With PBEsol, we obtain for Y<sub>2</sub>In<sub>3</sub>AlN<sub>6</sub> (space group Cm) a direction-averaged hole mass m<sub>h</sub> (harmonic mean) of 0.698 m0.
With PET-OMat-S (machine-learned potential), we obtain for Cd3Y2Pb3 (space group P-6m2) a G<sub>Hill</sub> of 8.72 GPa, a Hill-averaged Young's modulus of 24.46 GPa, a C<sub>11</sub> of 55.42 GPa, a C<sub>12</sub> of 42.74 GPa, a C<sub>13</sub> of 27.97 GPa and a C<sub>33</sub> of 68.81 GPa.